formula  space group  theory  result  lab value
iron oxide (Fe₂O₃)  R3̄  r2SCAN+U  crystal density 4.98 g/cm³; E_compound − E_competing phases 85 meV per atom  Fe2O3 (α, R-3c): density = 5.24 g/cm³ (mineral)
GeV₂S₇  P1  r2SCAN+rVV10  crystal density 2.98 g/cm³; E_compound − E_competing phases 56 meV per atom; E_coh per atom 4.25 eV atom⁻¹; Fermi-level density of states 0.17 per eV per atom  -